First-principles data

| Crystal | Space group | Case | Theory | Result |
|---|---|---|---|---|
| BaHfP$_2$ | I$\bar{4}$2d | - | HSEsol | ε(0) 16.6 |
| AsPt$_6$S$_{11}$ | P2/m | - | DFT-HSE06 | computed band gap E$_g$ 0.10 eV |
| InMo$_2$Ti$_2$ | I4/mmm | - | DFT-r2SCAN | cell volume per atom 17.0 Å³/atom |
| Ni$_2$Se$_4$Th | I4$_1$/a | - | r2SCAN with the gap of HSE06, with independent particles | film extinction coefficient at 248 nm 1.67; index of refraction of the film at 248 nm 2.71 |
| Cl$_3$Cu$_5$S$_2$ | C2 | - | DFT-r2SCAN | mass per unit volume 4.31 g cm⁻³; decomposition energy (negative if stable) 14 meV atom⁻¹; E$_{coh}$ per atom 3.41 eV atom⁻¹; density of states at the Fermi level 0.65 per eV per atom |
| YZn3 | Pnma | (210) surface | DFT-r2SCAN | electron work function 3.72 eV |
| Au$_7$Li | Fm$\bar{3}$m | (110) surface | DFT-r2SCAN | electron work function 4.77 eV |
| BaHgGeTe4 | Ama2 | temperature: 300 | DFT-HSE06 | maximum directional lattice thermal conductivity κ$_{lat}$ at T = 300 K (BTE with HSE06 force constants) 0.59 W/m-K; Tr(κ$_L$)/3 of the isotope-pure crystal at 300 K from the phonon Boltzmann equation with HSE06 0.53 W/m-K; proportion of heat-carrying phonon scattering due to 4-phonon interactions at 300 K (Peierls-Boltzmann equation, HSE06 hybrid functional) 13.1 %; thermal-conductivity-weighted median phonon mean free path at 300 K from HSE06 BTE calculations 27.7 nm; lattice contribution to the a-axis thermal conductivity at 300 K (HSE06 + BTE) 0.42 W/m-K; HSE06-BTE κ$_l$ ∥ b at 300 K 0.57 W/m-K |